Simulation summary

Q: What does PBEsol give for ordered Sn₀.₅Ge₀.₅ (#164)?
A: The mean atomic volume is 28.6 A^3/atom.

Q: What does PBE give for a (010)-oriented MoFeP surface (#62) (5.5-Å-thick slab) (remark: doubtful)?
A: The DOS near E_F (about ±0.2 eV) is 1.234 states/eV per atom.

Task: estimate the optB88-vdW result for a freestanding sheet of 2H-TaS₂ (2-layer stack).
Answer: calculated E_gap 0.00 eV

Task: estimate the PBE result for a (110)-oriented MnFeNi₂ surface (#47) (6.3-Å-thick slab).
Answer: E_vac − E_F 4.59 eV

Q: What does PBEsol give for a Nbᵢ⁰ center in Nb₂C (#62) (24 atoms/cell)?
A: The DOS near E_F (about ±0.4 eV) is 0.479 states/eV per atom.

Q: What does PBEsol give for the (010) surface of BaSnS2 (P21/c) (18.0 Å film)?
A: The γ_surf is 0.24 J/m^2.

Task: estimate the PBEsol+D3(BJ) result for a freestanding sheet of BiSbTe₃ (#160) (3-layer stack) (remark: doubtful).
Answer: E_vac − E_VBM 4.71 eV

Task: estimate the PBE result for a Ta_Mo center in a sheet of MoS₂ (1/12 substitution) (remark: doubtful).
Answer: total spin moment m_s of the cell 0.472 μ_B and maximum local spin moment 0.036 μ_B

Q: What does PBE give for the (11-20) surface of Sn2SiC (R3m) (7.7 Å film) (remark: doubtful: it includes the strain energy of another functional's geometry)?
A: The γ_surf is 0.49 J/m^2.

Q: What does PBE give for a V_Se⁰ center (next to 3 Sn) in a sheet of HfSn₂S₄Se₂ (27 atoms/cell)?
A: The vertical distance between the top and bottom atoms is 3.535 Å, the mean outward displacement of first-shell atoms from the defect site is 0.201 Å and the max. displacement of host atoms is 0.531 Å.

Task: estimate the r²SCAN+rVV10 result for a freestanding sheet of ordered W₀.₅Mo₀.₅Se₂ (#51) (1-layer).
Answer: E_vac − E_CBM 3.86 eV

Task: estimate the LDA result for a (0001)-oriented Mo₃InSe₃ surface (#176) (4.5-Å-thick slab).
Answer: E_vac − E_F 4.83 eV

Q: What does rev-vdW-DF2 give for TeSe (P4/mmm)?
A: The DOS near E_F (about ±0.4 eV) is 0.618 states/eV per atom.

Q: What does PBE give for a P_C center (site 3 of 4) in Si₂CGe (#156) (1/12 substitution)?
A: The unit-cell parameter a is 3.512 Å, the unit cell dimension c is 23.69 Å, the mean distance between the dopant and its 4 nearest neighbours is 2.344 Å and the relative variation of the volume per atom is 2.863 %.

Task: estimate the PBEsol result for an O_N center (site 2 of 2) in Ti₈CN₃ (#65) (1/6 substitution).
Answer: DOS near E_F (about ±0.4 eV) 0.523 states/eV per atom

Task: estimate the PBE+D3(BJ) result for a freestanding sheet of CdInAlS₄ (#160) (2-layer stack) (remark: doubtful).
Answer: E_vac − E_CBM 4.14 eV